crystal & case & theory & remark & force on NH at 5.41 fs (positive back toward the surface) [eV/Å] & force on NH at 12.38 fs (positive back toward the surface) [eV/Å] & force on NH at 25.77 fs (positive back toward the surface) [eV/Å] & force on NH at 45.09 fs (positive back toward the surface) [eV/Å] & force on NH at 74.13 fs (positive back toward the surface) [eV/Å] & force on NH at 109.61 fs (positive back toward the surface) [eV/Å] \\
\hline
structurally rearranged model of a-Si$_{3}$N$_{4}$ with F and NH species & recoil ejection of NH from the surface, individual trajectory after a 8.585 eV surface-normal kick toward the vacuum on NH as a whole, linked to the slab by 2 N–Si bonds, its N located 0.68 Å below the uppermost atom, 1.16 nm² cell at 0 K & r2SCAN molecular dynamics & a learned potential made the glass & 7.41 & 5.67 & 0.20 & 0.57 & 0.23 & 0.00 \\